First-principles data

Q: What does r2SCAN+rVV10 give for NO on Ge(100)-(2×1) bearing an OH–H pair on every dimer in the same-side (non-alternating) arrangement along the row (coverage 0.78 per nm², intact) (remark: at best metastable, as a reacted form is lower in r2SCAN+rVV10)?
A: The net Bader charge on the adsorbate is -0.04 e, the vacuum level shift on adsorption is -0.01 eV and the magnitude of the adsorbate's Hirshfeld spin moment is 0.93 μB.

Task: estimate the rev-vdW-DF2 result for Ru(dmpd)2 adsorbed on Ru(10-15) precovered with 5.9 O per nm² (1.69 nm² cell, dmpd: 2,4-dimethylpentadienyl) (remark: the layer rearranges into a higher form than its reference, and a lower one may exist; the search may have missed a lower arrangement of the layer).
Answer: net Bader charge on the adsorbate -0.27 e, work function change on adsorption -1.36 eV and highest harmonic wavenumber of the adsorbate 3110 cm-1

Q: What does r2SCAN+rVV10 give for CH4 on a Si(100)-(2×1) slab whose dimer atoms each carry one Br (coverage 0.85 per nm², intact)?
A: The net Bader charge on the adsorbate is 0.00 e and the vacuum level shift on adsorption is -0.02 eV.

Task: estimate the rev-vdW-DF2 result for atomic Cl on the (100) facet of CoSi terminated by both Co and Si, precovered with 3.4 CO per square nanometre (1.17 nm² cell).
Answer: net Bader charge on the adsorbate -0.65 e, work function change on adsorption 0.08 eV and highest harmonic wavenumber of the adsorbate 259 cm-1

Q: What does rev-vdW-DF2 give for CH3 adsorbed on Al-terminated γ-TiAl(110) precovered with 7.3 Br per nm² (1.37 nm² cell) (remark: the surface itself rearranges; an adsorbed state may be short-lived; the layer has a lower arrangement that the search missed; may include a further rebuilding of the surface)?
A: The net Bader charge on the adsorbate is -0.69 e, the work function change on adsorption is -0.10 eV and the highest harmonic wavenumber of the adsorbate is 3009 cm-1.

Task: estimate the r2SCAN+rVV10 result for atomic N adsorbed on bare tetragonal SrTiO3(001), SrO-ended (coverage 0.83 per nm²) (remark: the real surface's reconstruction is left out; a bond of the surface opens).
Answer: net Bader charge on the adsorbate -0.68 e, vacuum level shift on adsorption 0.42 eV and magnitude of the adsorbate's Hirshfeld spin moment 0.54 μB

Task: estimate the rev-vdW-DF2 result for Pt(CH3)F5 adsorbed on the Pt(111) surface.
Answer: net Bader charge on the adsorbate -1.07 e, work function change on adsorption (one adsorbate per 1.29 nm²) 0.98 eV and highest harmonic wavenumber of the adsorbate 3086 cm-1

Q: What does rev-vdW-DF2 give for Al(N(CH3)2)3 adsorbed on Al/Ni-terminated NiAl(110) precovered with 3.7 PF3 per nm² (1.64 nm² cell) (remark: the layer rearranges into a higher form than its reference, and a lower one may exist)?
A: The net Bader charge on the adsorbate is -0.11 e, the work function change on adsorption is -0.56 eV and the highest harmonic wavenumber of the adsorbate is 3080 cm-1.

Task: estimate the rev-vdW-DF2 result for CH_ad on the Si termination of tetragonal WSi2(112) already bearing N adatoms at an areal density of 12.1 nm⁻² (1.24 nm² cell) (remark: the surface itself rearranges; the layer rearranges into a higher form than its reference, and a lower one may exist; the layer has a lower arrangement that the search missed; may include a further rebuilding of the surface).
Answer: net Bader charge on the adsorbate -1.73 e, work function change on adsorption -0.22 eV and highest harmonic wavenumber of the adsorbate 3039 cm-1

Q: What does rev-vdW-DF2 give for atomic H adsorbed on Al-terminated θ-CuAl2(001) precovered with 13.7 H per nm² (1.83 nm² cell) (remark: the surface itself rearranges; may include a further rebuilding of the surface)?
A: The net Bader charge on the adsorbate is -0.47 e, the work function change on adsorption is -0.07 eV and the highest harmonic wavenumber of the adsorbate is 1509 cm-1.

Q: What does rev-vdW-DF2 give for MoO(PhEt) adsorbed on Mo(321) precovered with 13.2 O per nm² (1.67 nm² cell, PhEt: ethylbenzene) (remark: the layer has a lower arrangement that the search missed)?
A: The net Bader charge on the adsorbate is -0.31 e, the work function change on adsorption is -0.96 eV and the highest harmonic wavenumber of the adsorbate is 3118 cm-1.

Q: What does rev-vdW-DF2 give for CCCHCC adsorbed on Al/Co-terminated CoAl(110) precovered with 5.5 AlCl per nm² (0.91 nm² cell)?
A: The net Bader charge on the adsorbate is -2.11 e, the work function change on adsorption is -0.22 eV and the highest harmonic wavenumber of the adsorbate is 3028 cm-1.